Computed values

DySe (Fm-3m), (001) surface, 11.5 Å film by DFT (PBEsol) => density of states within about 0.2 eV of the Fermi level 3.649 states/eV per atom, spin polarisation near the Fermi level -92.84 %, largest spin moment on one atom 4.480 μB